At the DFT (r2SCAN) level, NdRu4P12 (Im-3) shows an imaginary part of the dielectric constant due to interband transitions at 0.5 eV of 8.7, an imaginary part of the dielectric constant due to interband transitions at 0.75 eV of 13, an imaginary part of the dielectric constant due to interband transitions at 1 eV of 5.9, an imaginary part of the dielectric constant due to interband transitions at 1.25 eV of 5.0, an imaginary part of the dielectric constant due to interband transitions at 1.5 eV of 4.3 and an imaginary part of the dielectric constant due to interband transitions at 2 eV of 11.
At the DFT (r2SCAN) level, Sc2Pt2Sn (P4/mbm) shows an imaginary part of the dielectric constant due to interband transitions at 0.5 eV of 40, an imaginary part of the dielectric constant due to interband transitions at 0.75 eV of 39, an imaginary part of the dielectric constant due to interband transitions at 1 eV of 45, an imaginary part of the dielectric constant due to interband transitions at 1.25 eV of 40, an imaginary part of the dielectric constant due to interband transitions at 1.5 eV of 29 and an imaginary part of the dielectric constant due to interband transitions at 2 eV of 18.
According to r²SCAN+rVV10, GaBi (P4/nmm) has an imaginary part of the dielectric constant due to interband transitions at 0.5 eV of 43, an imaginary part of the dielectric constant due to interband transitions at 0.75 eV of 24, an imaginary part of the dielectric constant due to interband transitions at 1 eV of 25, an imaginary part of the dielectric constant due to interband transitions at 1.25 eV of 25, an imaginary part of the dielectric constant due to interband transitions at 1.5 eV of 21 and an imaginary part of the dielectric constant due to interband transitions at 2 eV of 24.
At the DFT (r2SCAN) level, InCo₂Sc₂ (Cmmm, No. 65) shows an imaginary part of the dielectric constant due to interband transitions at 3 eV of 16 and an imaginary part of the dielectric constant due to interband transitions at 5 eV of 7.8.